| Crystal | System | Theory | Remark | k_B T² d ln k/dT for the reaction from the adsorbed state at 250 °C [eV] | log10 of the forward rate constant from the adsorbed state (s⁻¹) at 250 °C | log10(k_rev/s⁻¹) at 250 °C | log10 of the reactive sticking probability at 250 °C |
|---|---|---|---|---|---|---|---|
| bare (110) face of molybdenum | reaction C2H5* + H2 → C2H6 + H* at a full inhibitor layer of iodoethane (bound by EtI → C2H5* + I*; 2.6 per nm²), lateral cell area 1.54 nm², under 10 Pa of gas | transition-state theory on optB88-vdW//r²SCAN+rVV10 | r2SCAN+rVV10 missed its lab check on layers' densities and losses; a lower path may exist; the saddle may be that of another motion | 0.57 | 4.3 | -1.1 | -7.5 |